Calculated properties

At the HSE level, Au incorporated on the Si sublattice (site 3 of 3) in Mg9Si5 (#176) (on 1 of 10 sublattice sites) shows a density of electronic states g(E) within roughly 0.4 eV on either side of the Fermi level of 0.190 states/eV per atom.
According to HSE, the (100) surface of YbNi2P2 (I4/mmm) (5.8 Å film) (remark: doubtful: it includes the strain energy of another functional's geometry) has a surface formation energy of 1.4 J m-2.
At the HSE level, the (010) surface of Sr2AgAl (#11) (film thickness 4.7 Å) shows a computed VBM–CBM gap of 0.0 eV.
At the r²SCAN level, a free-standing 2D crystal of ordered Hf0.8Zr0.2S0.8Se1.2 shows an IP of 6.1 eV.
At the HSE level, a neutral Hg interstitial in ordered Cd0.2Hg0.2Zn0.6Te (#1) (30-atom supercell, referenced to the pure elements) (remark: doubtful: it includes the strain energy of another functional's geometry) shows a formation energy of 2.1 eV.
At the r²SCAN level, Re incorporated on the Nb sublattice in strontium aluminum niobate (Sr2AlNbO6) (#225) (on 1 of 4 sublattice sites) (remark: doubtful: two programs disagree under PBEsol) shows a substitution energy E_sub of 5.7 eV.
At the r²SCAN level, BeZn4S3Te2 (#160) shows an electron effective mass m* of 0.20 m_e.
According to r2SCAN+SOC, W incorporated on the Nb sublattice (12-fold site) in Nb5Se4 (#87) (on 1 of 15 sublattice sites) (remark: doubtful: the average over energy may be far from the value at the Fermi level itself, and can even change the other way) has a density of electronic states g(E) within roughly 0.4 eV on either side of the Fermi level of 0.534 states/eV per atom.